Computed values

| formula | space group | functional | remark | result |
|---|---|---|---|---|
| LaCu2Au4 | Pnma, No. 62 | DFT (r2SCAN) | - | E_f -0.46 eV/atom |
| TmCrGe | I4/mmm, No. 139 | DFT (r2SCAN) | 4f levels left out | theoretical band gap E_g 0.00 eV |
| CsPbBi | C2221 | DFT (r2SCAN) | - | E_f -0.43 eV/atom |
| HgSc2S4 | Fd-3m | DFT (r2SCAN) | - | shear elastic modulus 26 GPa; Young's modulus 69 GPa |
| Co2Sn2Ge | P-4c2, No. 116 | DFT (r2SCAN) | - | E_f 0.20 eV/atom |
| GeSe3S | Pna21 | r2SCAN+rVV10 | - | cell volume per atom 27.5 Å³ per atom |
| CaFeN2 | P2_1/c, No. 14 | DFT (r2SCAN) | - | maximum magnetic moment on an individual atom 1.56 μ_B; net magnetization 0.00 T; magnitude of the spin polarization at the Fermi level 0.00 %; ferromagnetic stabilization energy relative to the lowest competing magnetic order -143.1 meV per magnetic atom |
| CsBi2VO6 | Pca2_1, No. 29 | r2SCAN+rVV10 | - | theoretical density 6.13 g/cc; energy relative to the most stable decomposition products 41 meV atom⁻¹; cohesion energy 4.73 eV/atom |
| LiBaAcIrO6 | F-43m | DFT (r2SCAN) | - | cell volume per atom 12.8 Å³ per atom |
| ScGe3N5 | P2_1/m, No. 11 | DFT (r2SCAN) | - | theoretical lowest direct bandgap 1.31 eV |
| Co4GeSi | Pbam | DFT-PBEsol | - | incompressibility 230 GPa |
| lithium hexafluoroaluminate | C2/m, No. 12 | DFT (r2SCAN) | - | net spin moment 0.00 μ_B/atom |
| BaGa3SbO5 | P-1, No. 2 | DFT (r2SCAN) | - | theoretical density 5.77 g/cc; energy relative to the most stable decomposition products 85 meV atom⁻¹; cohesion energy 4.73 eV/atom; Fermi-level density of states 0.03 per eV per atom |
| TiVO4 | Amm2, No. 38 | r2SCAN+U | - | cell volume per atom 10.2 Å³ per atom |
| Cr3CAs | Cmcm, No. 63 | DFT (r2SCAN) | - | E_f -0.11 eV/atom |
| nickel dioxide | Pnnm, No. 58 | r2SCAN+U | - | cell volume per atom 9.2 Å³ per atom |